Computed values

| Formula | Space group | System | experiment | Functional | Remark | Result |
|---|---|---|---|---|---|---|
| Pd2Co3Ge3 | P3m1, trigonal | - | - | optB88-vdW | doubtful: it includes the strain energy of another functional's geometry | formation energy 0.1 eV per atom |
| WV2SiGe5 | P1, triclinic | -3.6% uniaxial strain along [010] | - | hybrid DFT (HSE06) | - | density of states within about 0.2 eV of the Fermi energy 0.272 states/eV per atom; strain energy 19.26 meV/atom; σ_uniaxial (tensile > 0) -12.37 GPa |
| NiPt2Zr | I4/mmm, tetragonal | - | - | PBEsol+DMFT | - | maximum long-time d-shell magnetic moment in the paramagnetic phase 0.177 μ_B; largest instantaneous d-electron local moment 1.013 μ_B; quasiparticle mass renormalisation 1.324 |
| Ni3Ir2 | I4/mmm, tetragonal | - | - | PET-OMat-S (machine-learned potential) | without LO-TO splitting | highest-frequency Γ mode without LO–TO splitting 257 cm^-1 |
| PbGaKS4 | I-4, tetragonal | - | - | DFT (PBEsol) | - | theoretical minimum direct band gap 1.777 eV |
| Ni4RuCo3 | P4/mmm, tetragonal | - | - | DFT (r2SCAN) | - | V/N 11 A^3/atom |
| elemental rhodium (Rh) | R-3m, rhombohedral | - | - | DFT (PBEsol) | - | density of states within about 0.2 eV of the Fermi energy 1.487 states/eV per atom; Fermi velocity averaged over the Fermi surface 4.104 10⁵ m/s |
| iron orthovanadate-IV | - | - | FeVO4 (P-1): optical gap = 2.1 eV | DFT (r2SCAN) | - | theoretical band gap 0.8 eV |
| ZrNb2Mn | P4/mmm | +4.5% uniaxial strain along [110] | - | AM05 | - | density of states within about 0.2 eV of the Fermi energy 0.967 states/eV per atom; Fermi velocity averaged over the Fermi surface 3.469 10⁵ m/s |
| CrIr3 | Pm-3m | +1.5% shear strain between [110] and [001] | - | PBEsol+DMFT | - | maximum long-time d-shell magnetic moment in the paramagnetic phase 0.976 μ_B; largest instantaneous d-electron local moment 2.245 μ_B; quasiparticle mass renormalisation 1.686 |
| AlAuNb2 | I4/mmm, tetragonal | - | - | DFT (r2SCAN) | - | formation energy -0.4 eV per atom |
| ZnAl2N | Cmcm, orthorhombic | - | - | PET-OMat-S (machine-learned potential) | - | min. optical phonon freq. at Γ (imag. as negative) -35.09 cm^-1 |
| Ga5CoLu | P4/mmm, tetragonal | - | - | PET-OMat-S (machine-learned potential) | - | V/N 17 A^3/atom |
| In3Al3P2As4 | P3m1 | +1.5% biaxial strain in the (0001) plane | - | DFT (PBEsol) | - | CBM effective mass 0.05 m0 |
| CrUBa2O6 | Fm-3m, cubic | - | - | r2SCAN+SOC | - | theoretical band gap 1.4 eV |
| Au5Nb | Cmmm, orthorhombic | +1% biaxial strain in the (001) plane | - | DFT-LDA | - | theoretical band gap 0.0 eV |
| Co4MoTi5 | P4/mmm, tetragonal | - | - | EAM (force field) | - | bulk elastic modulus 134 GPa |
| Au5Mo | Cmmm, orthorhombic | - | - | DFT (r2SCAN) | not the ground state | longitudinal wave velocity of the polycrystalline aggregate 3.290 km s⁻¹; transverse sound velocity vt of the polycrystalline aggregate 1.286 km s⁻¹; Debye temperature (elastic) 166.9 K |
| Al3NiOs2U3 | P-62m, hexagonal | - | - | MACE-MPA-0 (machine-learned potential) | without LO-TO splitting | highest-frequency Γ mode without LO–TO splitting 325 cm^-1 |
| tetrabromogermane (GeBr4) | I-42m, tetragonal | at 4.5 GPa | - | HSE06+D3 | - | volume change -30.09 % |
| Mg3CrO6 | R3 | - | - | optB88-vdW | - | min. optical phonon freq. at Γ (imag. as negative) 178.0 cm^-1 |
| NiB2O4 | C2/c | spins up-up-down-down | - | hybrid DFT (HSE06) | - | theoretical band gap 5.2 eV |
| Bi2ZnMgPd8Mn4 | C2/m, monoclinic | - | - | hybrid DFT (HSE06) | - | density of states within about 0.4 eV of the Fermi energy 0.269 states/eV per atom; spin polarization near the Fermi level -4.91 %; largest atomic spin magnetic moment 4.503 μ_B |
| AlKSTe | I212121, orthorhombic | - | - | DFT (PBEsol) | - | formation energy -1.0 eV per atom |
| scotlandite (lead sulphite) | - | - | - | LAK | - | hole effective mass (harmonic mean over directions) 3.100 m0 |
| Ga5In2As5Sb2 | R3m, rhombohedral | at 2 GPa | - | DFT (PBEsol) | - | V/N 25 A^3/atom |
| MgB2GeO6 | R-3, rhombohedral | +1.5% shear strain between [1-100] and [0001] | - | DFT-LDA | - | hole effective mass (harmonic mean over directions) 1.528 m0; strain energy 0.483 meV/atom; shearing stress 1.205 GPa |
| Mo2WNbSi2Ge6 | Imm2, orthorhombic | - | - | v2-sregTM | - | density of states within about 0.4 eV of the Fermi energy 0.291 states/eV per atom |
| B2 MnNi | Pm-3m, cubic | +1% biaxial strain in the (001) plane, other dimensions held | - | DFT (r2SCAN) | - | average in-plane stress (tensile positive) 3.312 GPa |
| Sc2YSb3 | I4/mmm, tetragonal | - | - | hybrid DFT (HSE06) | doubtful: it includes the strain energy of another functional's geometry | formation energy -1.2 eV per atom |
| ZnCdSb8 | P-1 | - | - | PET-MAD-S 1.6 (machine-learned potential) | - | min. optical phonon freq. at Γ (imag. as negative) 18.44 cm^-1 |
| Sn4Ag2Au | C2/m, monoclinic | -1.5% biaxial strain in the (001) plane | - | DFT (PBEsol) | - | V/N 22 A^3/atom |